Calculated properties

1T-TaS2, under uniaxial strain of +1% in the [11-20] direction by HSE06+D3(BJ) => theoretical band gap 0.00 eV
V3Fe4 in I4/mmm, (001) plane strained biaxially by +2%, remaining dimensions unchanged by PBEsol (remark: doubtful) => density of states within about 0.2 eV of the Fermi level 0.594 states/eV per atom, spin polarisation near the Fermi level 0.39 %, largest spin moment on one atom 2.119 μB, energy relative to the unstrained cell 13.21 meV/atom, mean in-plane stress, positive in tension 8.725 GPa
Ge2Al2S5 in P-3m1 by rev-vdW-DF2 => density of states within about 0.2 eV of the Fermi level 0.047 states/eV per atom
Cu2CrSe4 in Aem2 by rev-vdW-DF2 => formation energy -0.12 eV per atom
Zr4MoCN4 in Imm2 by r2SCAN => density of states within about 0.2 eV of the Fermi level 0.349 states/eV per atom
Fe12NiPd3 in Pm-3m by r2SCAN => density 8.649 g/cm³, mean distance to the nearest neighbour 2.511 Å, lattice constant a 5.860 Å, mean distance from the Pd site to its 8 nearest neighbours 2.555 Å
NbV2Ge in Ama2 by HISS+SOC => density of states within about 0.2 eV of the Fermi level 0.595 states/eV per atom
ScTi3Bi2P2 in P3m1 by LDA => volume 18.5 Å³ per atom